Calculated properties

[r2SCAN+rVV10] slab model of the orthorhombic Pca21 ZrO2 (011) surface (free-standing, 6 cation layers), polar axis along c, 3 H2O adsorbed on each surface and 1 H⁺ transferred from the positive to the negative surface per 38 Å² cell (remark: not checked against measurements; rough, as the bare film leaves this phase): energy change from the bare film (per cell, taking up H2O, negative if favorable) = -7.479 eV
[r2SCAN on r2SCAN+rVV10 geometries] slab model of the orthorhombic Pca21 Hf0.5Zr0.5O2 (001) surface (free-standing, 6 cation layers), polar axis c, Hf and Zr in alternate planes, with 1 × (O replaced by NH) on each face per 26 Å² cell, faces named by its polarization as cut (remark: not checked against measurements; the film left that phase as it relaxed, and what it became depends on the search; rough, as the bare film leaves this phase): energy change from the bare film (per O replaced by NH, taking up NH3 and giving off H2O, negative if favorable) = 0.964 eV
[r2SCAN on r2SCAN+rVV10 geometries] slab model of the orthorhombic Pca21 HfO2 (001) surface (free-standing, 6 cation layers), polar axis along c, NH substituted for O, 2 per face per 26 Å² cell, face polarity as cut (remark: not checked against measurements; the film left that phase as it relaxed, and what it became depends on the search; rough, as the bare film leaves this phase): energy change from the bare film (per O replaced by NH, taking up NH3 and giving off H2O, negative if favorable) = 1.093 eV